Simulation summary

According to r²SCAN, AgIrS₂ (R3m) has a magnetic moment of 0.00 Bohr magnetons per atom.

At the r2SCAN+rVV10 level, NaLi3I4 (Pca21) shows a mean atomic volume of 34.5 Å³/atom.

At the r2SCAN, of the electrons alone, at long wavelengths level, LiB3O5 (I-42d) shows a n_max − n_min of 0.039 and a refractive index of 1.424. When LiB3O5 (Pna21) is measured, the size of the birefringence is 0.04 (single crystal) and the refractive index is 1.6 (single crystal).

At the r2SCAN+rVV10 level, La2O2Te (I4/mmm) shows a DOS effective mass of electrons m_de of 3.05 m_e, a lightest principal electron mass of 1.25 m_e, a heaviest principal electron mass of 3.42 m_e, a vertical energy gap from the conduction band edge to the next band up of 0.11 eV, a hole DOS mass of 3.26 m_e and an effective hole mass m_h* along the direction of smallest mass of 0.41 m_e.

At the HSE06 level, NbOI₃ (C2) shows a calculated band gap of 1.41 eV.

According to strained cells' stresses (r2SCAN), Cu2PdWTe4 (P-42m) (temperature: 300, bands: hse06, carriers: electrons, doping: 19) has an input longitudinal modulus for the AMSET calculation of 67 GPa.

According to DD-RSH-CAM with spin-orbit coupling, zinc-blende BePo (F4̄3m) has a calculated band gap of 1.56 eV.

At the r2SCAN, from the optical spectrum level, TaSeS (R3m) shows an ω_p,intra of 3.43 eV.

At the PBEsol level, SrPdN (P4₂/mmc) shows a mass per unit volume of 6.32 g cm⁻³ and a total DOS at the Fermi energy of 0.39 per eV per atom.

According to r2SCAN+D4, α-GaGeTe has a conduction-band effective mass of 0.19 m_e.

At the HSE06 level, Cs₂InF₅ (Cmmm) shows a calculated band gap of 6.98 eV.

At the PBEsol level, Ti₂Pd₃Pt₃ (P6₃/mmc) shows a spin polarization of the current (negative for minority spin) of 0.0 %.